DFT results

Q: What does r2SCAN with HSE06 band edges give for an oxygen vacancy defect (VO) in BaN2O2Si2 [Pbcn] (remark: further charges may be stable)?
A: The unpaired electron count at charge +2 is 0.00, the unpaired electron count at charge +1 is 1 and the unpaired electron count at charge 0 is 0.00.

Q: What does r2SCAN with HSE06 band edges give for a substitutional oxygen impurity at the arsenic site (OAs) in As7Ga8P [F-43m] (crystallographic site 4a located at 0, 0, 0) (remark: further charges may be stable)?
A: The unpaired electron count at charge +1 is 0.00 and the unpaired electron count at charge 0 is 1.

Task: estimate the r2SCAN with HSE06 band edges result for a substitutional boron impurity at the oxygen site (BO) in zircon-type HfO4Si (remark: further charges may be stable).
Answer: unpaired electron count at charge +3 0.00, unpaired electron count at charge +1 0.00, unpaired electron count at charge 0 1, unpaired electron count at charge -1 2, unpaired electron count at charge -2 1 and unpaired electron count at charge -3 0.00

Task: estimate the r2SCAN+rVV10 with HSE06 band edges result for a substitutional fluorine impurity at the chlorine site (FCl) in AgAuCl4 [C2/c] (8f lattice site located at 0.12, 0.02, 0.41).
Answer: unpaired electron count at charge +1 1 and unpaired electron count at charge 0 0.00